Calculated properties

r²SCAN on HSE06 geometries predicts that a scandium substitutional on zirconium next to a carbon substitutional on oxygen in baddeleyite (zirconium oxide) (charge +1, spin 1, on the O site with 3 Zr at a mean 2.09 Å, about C1 symmetry, nucleus: Sc with 6 O at 2.03 to 2.22 Å and 1 C at 2.37 Å, part of the defect, 2.37 Å from the atom with the most spin) (remark: transition-metal guests' couplings missed their lab check) has an isotropic ⁴⁵Sc hyperfine coupling a of -3.94 MHz and an axial ⁴⁵Sc hyperfine coupling b (A∥ = a + 2b) of 5.81 MHz.
r²SCAN on HSE06 geometries gives a scandium substitutional on hafnium next to an aluminum substitutional on hafnium in hafnium zirconate (HfZrO4) (Pc) (polar orthorhombic phase, Hf and Zr in alternate (001) planes, charge -1, spin 1/2, about C1 symmetry, nucleus: Sc with 7 O at 2.04 to 2.58 Å, part of the defect, 2.58 Å from the atom with the most spin) (remark: transition-metal guests' couplings missed their lab check; this charge is never the stable one) an isotropic ⁴⁵Sc hyperfine coupling a of -5.70 MHz and an axial ⁴⁵Sc hyperfine coupling b (A∥ = a + 2b) of 1.08 MHz.